Calculated properties

a free-standing (001) film of 2 cation layers cut from monoclinic (P21/c) ZrO2, with 2 × (O replaced by 2 F) on each face per 27 Å² cell | HSE06 on r2SCAN+rVV10 geometries (remark: not checked against measurements) | γ_surf (mean of both faces, relative to the crystal and free HF and H2O at 0 K) -1.00 J m⁻² | energy measured from bulk monoclinic (P21/c) and reservoirs of free HF and H2O at 0 K -839.6 meV per cation | ΔE_rxn per O exchanged for 2 F (clean-slab reference, HF consumed, H2O formed, negative if favored) -2.261 eV | absolute electrostatic potential energy difference between the vacuum regions on either side of the slab 0.00 eV | change in ionization potential relative to the bare film (from the bulk VBM, averaged over both surfaces) 2.62 eV
free-standing HfO2 slab (parent phase: monoclinic P21/c, orientation: (110), cation layers: 8), equilibrium in-plane lattice, per-area values based on the as-cut area, adsorbate-free | one-shot HSE06 on r2SCAN+rVV10 orbitals and geometries (remark: not checked against measurements) | γ_surf (mean of both faces) 1.48 J m⁻² | total energy relative to the bulk m-phase (P21/c) 436.8 meV per cation
freestanding (110)-oriented tetragonal Hf0.5Zr0.5O2 (P42/nmc) thin film with a thickness of 6 cation layers, indexed using lattice parameters 3.6, 3.6 and 5.2 Å, alternating planes of hafnium and zirconium, uptake of 1 HF per 26 Å² cell on each face | PBEsol on r2SCAN+rVV10 geometries (remark: not checked against measurements; it may have no barrier to the lower form; only metastable) | γ_surf (mean of both faces, relative to the crystal and free HF at 0 K) 0.48 J m⁻² | energy with respect to the bulk monoclinic (P21/c) phase and isolated HF at 0 K 236.5 meV per cation | reaction energy per HF taken up by the bare film (negative if exothermic) -2.270 eV
free-standing wurtzite (P6_3mc) ZnO(10-10) slab with 6 cation layers, (2×1) surface cell of 34 Å², 3 HF adsorbed per side | r2SCAN on r2SCAN+rVV10 geometries (remark: not checked against measurements) | γ_surf (mean of both faces, relative to the crystal and free HF at 0 K) -0.81 J m⁻² | energy with respect to bulk wurtzite (P63mc) and gas-phase HF at 0 K -140.9 meV per cation | reaction energy per HF taken up by the bare film (negative if exothermic) -1.345 eV
WSi2 (space group I4/mmm), (1 0 2) facet, outer planes as cut: Si/W/Si/Si at depths of 0.0/0.4/0.8/1.2 Å, axes: 3.2 × 3.2 × 7.9 Å | r2SCAN+rVV10//rev-vdW-DF2 (remark: not checked against measurements) | γ_surf 2.80 J m⁻²
unsupported slab model of β-Ga2O3(-201) built from 6 cation layers of the C2/m crystal, 12.2 × 3.0 × 5.8 Å cell setting, 2×1 lateral supercell, uptake of 4 H2O per 45 Å² of each surface | r2SCAN+rVV10 (remark: this method missed its lab check) | γ_surf (mean of both faces, relative to the crystal and free H2O at 0 K) -0.62 J m⁻² | reaction energy per H2O taken up by the bare film (negative if exothermic) -1.337 eV
TiN (space group Fm-3m), (3 3 5) facet, unreconstructed stepped surface with N-terminated (111) terraces, edge termination favoured by PBEsol at midpoint chemical potentials, minimum coordination number 3 (on N), N-deficient by 0.33 atoms per period vs. bulk and terraces | DFT (PBEsol) (remark: not checked against measurements) | γ_surf (chemical potentials midway between the pure elements' limits) 3.23 J m⁻²
a free-standing (112) film of 6 cation layers cut from anatase (I41/amd) TiO2, with 3 HF taken up on each face per 29 Å² cell | HSE06 on r2SCAN+rVV10 geometries (remark: not checked against measurements) | γ_surf (mean of both faces, relative to the crystal and free HF at 0 K) -0.94 J m⁻² | reaction energy per HF taken up by the bare film (negative if exothermic) -1.099 eV